First-principles data

ZrO2 in Pca21, Pt on Zr's site by HSE06 -> (-/2-) thermodynamic transition level above the valence band edge 2.93 eV, (-/2-) thermodynamic transition level below the conduction band edge 2.58 eV, (2-/4-) thermodynamic transition level above the valence band edge 4.03 eV, (2-/4-) thermodynamic transition level below the conduction band edge 1.48 eV
9R perovskite BaSiO3, H_{i} defect by DD-RSH-CAM -> (+/-) thermodynamic transition level above the valence band edge 4.06 eV, (+/-) thermodynamic transition level below the conduction band edge 2.82 eV
Cu2Cd0.25Mn0.75SnS4 in I-42m, disordered solid solution by r2SCAN -> avg. NN spacing (Cd–S) 2.53 Å, avg. NN spacing (Mn–S) 2.42 Å
tetragonal PtS, interchange of one Pt atom and one S atom, charge: 0 by r2SCAN -> formation energy of a close antisite pair 4.10 eV
monoclinic LiAsSe2 in Cc, N_{Se} defect, Wyckoff site 4a, x = 0.26, y = 0.29, z = 0.28 by HSE06 -> (+/-) thermodynamic transition level above the valence band edge 0.51 eV, (+/-) thermodynamic transition level below the conduction band edge 0.78 eV
SnNb2O6 in C2/c, (100) surface, ending in half a plane of Sn over O by r2SCAN -> tensile surface stress τ averaged over in-plane directions -0.2 N/m
orthorhombic PdNa2O2 in Immm, O_{i} defect by r²SCAN with HSE06 band edges (remark: further charges may be stable) -> unpaired electron count at charge 0 0.00, unpaired electron count at charge -1 1
quartz (SiO2) in P3221, C_{O}–Vac_{O} pair by PBE0 (remark: C_O–v_O(-1) has rearranged away from the named sites; C_O–v_O(-2) has rearranged away from the named sites) -> (-/2-) thermodynamic transition level above the valence band edge 6.65 eV
tetragonal GaZn2CuTe4 in I-42m, neutral Vac_{Zn} defect, Zn-rich by r²SCAN+rVV10 -> formation energy E_f 1.66 eV
(-113)-oriented triclinic Co13Fe2 surface in P-1, top layer Co13Fe2, then Co13Fe2 by r2SCAN -> outward relaxation of surface Co atoms relative to the slab center -0.06 Å, outward relaxation of surface Fe atoms relative to the slab center 0.01 Å
Lu3B5O12 in Pmna, O vacancy, site 4h at 0 0.24 0.07 by r²SCAN with HSE06 band edges (remark: further charges may be stable) -> (2+/0) thermodynamic transition level above the valence band edge 4.21 eV, (2+/0) thermodynamic transition level below the conduction band edge 2.96 eV
SrSnO3 in Imma, La on Sr's site by r²SCAN with HSE06 band edges (remark: further charges may be stable; The perfect crystal gains by a distortion that a defect or a carrier set off in another calculation, so it is probably unstable at 0 K, and these numbers are for the undistorted form) -> (+/0) thermodynamic transition level above the valence band edge 3.45 eV, donor ionization energy (+/0) 0.02 eV
YScO3 in Ibca, Mg on Y's site, site 8e at 0 0.25 0.04, in the growth that favours it most by r²SCAN with HSE06 band edges (remark: further charges may be stable) -> ΔEf(q = +1) with the Fermi energy at the VBM 1.16 eV, ΔEf(q = 0) with the Fermi energy at the VBM 1.78 eV, ΔEf(q = -1) with the Fermi energy at the VBM 3.02 eV
antiperovskite Ca3BiN in Pm-3m, (100) surface, ending in half a plane of Ca2N over CaBi, from the bulk band edges by HSE06 -> ionization potential (IP) 2.35 eV
tetragonal HoAsO4 in I41/amd, Cl_{O} defect by HSE06 (remark: 4f levels left out) -> (+/-) thermodynamic transition level above the valence band edge 3.63 eV, (+/-) thermodynamic transition level below the conduction band edge 2.44 eV
(100)-oriented cubic NbMnF6 surface in Fm-3m, top layer F, then MnNbF4 by r²SCAN+U -> m_loc of the uppermost Mn sites 4.20 μB, m_loc of the uppermost Nb sites 0.42 μB
(331)-oriented cubic AuSrBaAs surface in F-43m, top layer a half layer of Au, then Sr, from the bulk band edges by r²SCAN+rVV10 -> electron affinity 2.58 eV
(001)-oriented tetragonal SnCd2GeP4 surface in I-4, top layer a half layer of P, then CdSn, from the bulk band edges by r2SCAN -> electron affinity 4.37 eV
(010)-oriented triclinic SbOF3 surface in P-1, top layer 2 F, then Sb by r²SCAN+rVV10 -> tensile surface stress τ averaged over in-plane directions 0.3 N/m
Na6MnTe4 in P63mc, (11-20) surface, ending in Na (out of NaTe) over Te (out of NaTe) and Na, from the bulk band edges by HSE06 -> ionization potential (IP) 4.13 eV
Nb0.25Sc0.75B2 in P6/mmm, disordered solid solution by r2SCAN -> enthalpy of formation -0.94 eV atom⁻¹
(110)-oriented L12 Mn3Ge surface in Pm-3m, top layer a half layer of Mn, then MnGe by r2SCAN -> specific surface energy 1.61 J/m2
tetragonal AgCu3 in P4/mmm, Ca as a dilute alloying solute by r2SCAN (remark: it replaces Ag) -> solution energy at the solubility limit 1.18 eV, solute misfit volume 8.7 Å³ per solute atom
(010)-oriented orthorhombic Zn2CdMg2Se5 surface in Imm2, top layer MgSe, then MgSe, from the bulk band edges by r²SCAN+rVV10 -> ionization potential (IP) 5.92 eV